Computed values

Task: estimate the DFT (r2SCAN) result for Fe3Pd5 in Cmmm.
Answer: modulus of rigidity (G) 66 GPa and Young's modulus 177 GPa

Q: What does DFT (r2SCAN) give for Al2S3 in R-3c?
A: The modulus of rigidity (G) is 60 GPa and the Young's modulus is 151 GPa.

Task: estimate the r2SCAN+rVV10 result for CuCoS2 in R3m.
Answer: modulus of rigidity (G) 58 GPa and Young's modulus 152 GPa

Q: What does DFT (r2SCAN) give for Ag3ZnF6 in P21/c?
A: The modulus of rigidity (G) is 15 GPa and the Young's modulus is 42 GPa.